First-principles data

Q: What does PBEsol+U give for Al₂ZnO₄ spinel [Fd3̄m]?
A: The theoretical band gap is 4.30 eV.

Q: What does PBEsol give for HfMnSi [Cmcm]?
A: The net moment is 0.39 μB per atom.